First-principles data

Calculations on the Shockley partial with its Burgers vector at 30° to the dislocation line in BN [F-43m, No. 216] (Burgers vector b = 1/6⟨112⟩, ξ = ⟨110⟩, glide on (111), lowest-energy core configuration among those tried, dipole supercell, d_core–core = 12 Å) with DFT-r2SCAN (remark: not checked against measurements; the cell has little or no gap, so it may not be converged) yield a most acute bond angle at the nitrogen core of 99 degrees and a θ_max at the N core of 129 degrees. With RPBE//rev-vdW-DF2, we obtain for scission of surface-bound Ru(PF2)2(PF3)2 into surface-bound Ru(PF2)(PF3)2 and PF2 on Ru(0001) a forward barrier E_a,fwd, referenced to the adsorbed reactant of 0.20 eV. Calculations on a Zn atom (bonded to 5 O; 3.44 Å from the defect) at interstitial H (charge -1; as H on metal; nearest metals Zn at 1.6 Å, Ga at 2.6 Å, Zn at 2.6 Å, Zn at 3.0 Å and Ga at 3.1 Å) in non-crystalline Ga-Zn oxide of metal composition Ga:Zn = 1:1 with LAK on r2SCAN geometries (remark: such values missed their lab check; a learned potential made the glass; usually not the lowest form at this charge) yield a ⁶⁷Zn quadrupolar coupling constant C_Q of 16.9 MHz. With r2SCAN+rVV10, we obtain for a substrate-free HfO2 film 6 cation layers thick, cut parallel to the (-111) plane of the monoclinic P21/c crystal (bare, doped with 1 Si for Hf per 44 Å² cell, dopants in the outermost cation layer) (remark: not checked against measurements) a ⟨ECoN⟩ of Si of 4.0, a mean Si bond distance of 1.643 angstrom, an average Bader charge of Si of 3.19 e and an average change in host bond vectors far from the dopant sites of 0.01 angstrom. Calculations on Cu(111) slab with a SiH adsorbate layer (surface cell area 0.9 nm²) with rev-vdW-DF2 yield a work function at a coverage of 1.1 per nm² of 4.88 eV, a q_Bader per adsorbate (average, 1.1 nm⁻²) of 0.27 e, a work function at a coverage of 4.4 per nm² of 4.65 eV, a q_Bader per adsorbate (average, 4.4 nm⁻²) of 0.08 e, a work function at a coverage of 6.7 per nm² of 4.70 eV and a q_Bader per adsorbate (average, 6.7 nm⁻²) of 0.06 e. Calculations on interstitial H in amorphous In-Ga-Zn oxide (In:Ga:Zn = 4:2:3) (168-atom sample no. 6, Fermi level at the conduction band minimum, against ½H2) with DFT-HSE06 (remark: a learned potential made the glass; the activation energy is too high, to judge by measurements) yield a formation energy of the most stable site plus percolation barrier for migration, charge +1 of 0.06 eV. Calculations on a Ga atom (bonded to 4 O; 3.65 Å from the defect) at an O vacancy (charge 0; the missing O was bonded to 2 Ga and 1 Zn; nearest metals Ga at 1.5 Å, Ga at 1.7 Å, Zn at 2.2 Å, Ga at 3.2 Å and Ga at 3.3 Å) in non-crystalline Ga-Zn oxide of metal composition Ga:Zn = 2:1 with HSE06 on r2SCAN geometries (remark: such values missed their lab check; a learned potential made the glass) yield a quadrupole interaction constant C_Q of the ⁷¹Ga nucleus of 17.6 MHz. Calculations on BaTiO3 [P4mm] (tetragonal perovskite structure, in tension along [110], other stresses relaxed) with DFT-r2SCAN (remark: in r2SCAN the structure is unstable, or nearly so, even before it's strained) yield a lateral strain normal to both the tensile axis and [001] at 30% elongation of 0.8 %, a lateral strain normal to both the tensile axis and [001] at 32.5% elongation of 1.1 %, a lateral strain normal to both the tensile axis and [001] at 35% elongation of 1.3 %, a lateral strain normal to both the tensile axis and [001] at 37.5% elongation of 1.5 %, a lateral strain normal to both the tensile axis and [001] at 40% elongation of 1.7 % and a lateral strain normal to both the tensile axis and [001] at 42.5% elongation of 1.9 %. Calculations on dissociative electron ionisation of an isolated SeF molecule into Se⁺, neutral F and 2 outgoing electrons with PBE0-D3(BJ)//ωB97X-D3(BJ) (remark: not checked against measurements) yield a 0 K thermochemical threshold energy of 13.11 eV. With ωB97M-V/C-PCM//B3LYP-D4, we obtain for Al-O bond breaking by acid hydrolysis (H3O⁺, aqueous) in the Al(OH)F(H2O)-OAl(OH)2(H2O) cluster model of Al2O3 (with 3 extra water molecules treated explicitly, 1 mol L⁻¹ etchant, via hydrolysis) (remark: this method missed its lab check; the metal has fewer neighbors than in many solids, so may react far more easily than its film; the metal may hold too few waters; ωB97M-V's barriers on metals are below measured ones; forms with a further bridge, which can be much lower, were left out) an overall free-energy barrier ΔG‡ (25 °C, largest climb from the reactants or any earlier minimum) of 79.8 kJ/mol and a log10 of the Eyring rate constant per bond (s⁻¹) at 25 °C and 1 M etchant of -1.2. Calculations on the reaction of [B(OH)3] with HF in water to give [BF(OH)2] and H2O with LC-ωPBE-D3(BJ)/SMD//B3LYP-D4 with no outer waters (remark: not checked against measurements, and ωB97M-V/SMD's mean absolute error on binding constants is 8.1 log units) yield a base-10 logarithm of the equilibrium constant at 25 °C of 2.3. With DFT-r2SCAN, we obtain for an O atom (bonded to 2 In, 1 Ga and 1 Zn; 3.61 Å from the defect) at interstitial H (charge -1; as H on metal; nearest metals Ga at 1.7 Å, Zn at 1.8 Å, Ga at 3.1 Å, In at 3.4 Å and In at 3.5 Å) in underdense amorphous InGaZnO4 of density 4.75 g/cm³ (remark: such values missed their lab check; a learned potential made the glass; usually not the lowest form at this charge) a nuclear quadrupole coupling constant C_Q of ¹⁷O of -1.81 MHz and a quadrupolar asymmetry of 0.49.